crystal	space group	case	functional	remark	net magnetization [μB/atom]
trigonal Hf2VS2Se4	P-3m1	uniaxial [0001] strain of +0.8%	r2SCAN+D3(BJ)	-	0.12
orthorhombic Co3Zn intermetallic	Imm2	in the unit cell of Rh3Zn	r2SCAN	-	1.40
trigonal cesium plutonium chloride Cs2PuCl6	P-3m1	-	HLE17	-	0.44
tetragonal strontium actinium iron oxide SrAcFeO4	I4mm	UUD spin structure	HSE06	-	0.24
orthorhombic lead iron tantalum oxide Pb2FeTaO6	Pmm2	+2% strain along [001], no Poisson relaxation	mBEEF	not the ground state	0.50
rhombohedral FeCoPt5 intermetallic	R3m	uniaxial [0001] strain of +1.5%	PBEsol	-	0.89
orthorhombic MnCo intermetallic	Cmmm	-	MS-B86bl	not the ground state; doubtful	0.45
orthorhombic HMnOI	Pmc21	-2% equibiaxial strain in (010)	HSE06	-	0.00
orthorhombic barium manganese selenide Ba2MnSe4	Fmmm	uniaxial [100] strain of -3%	r2SCAN	not the ground state	0.00
rhombohedral vanadium manganese telluride VMn3Te8	R-3m	-	SCAN+rVV10	-	0.89
L12 Fe3Ga	-	+2% strain along [110], no Poisson relaxation	SCAN	-	1.83
Cr2Al	P-3m1	spins 120° spiral	WC	-	0.00
Li3RhO4	I4/mmm	-	r2SCAN	-	0.27
tetragonal Cr3FeAl4 intermetallic	P4/mmm	-	PBEsol+SOC	not the ground state	1.10
Sr2CuF6	Cmce	+1% uniaxial strain along [100]	B1WC	-	0.11
tetragonal Hf2Ir2Co2InPb	P-4m2	-	LDA	-	0.30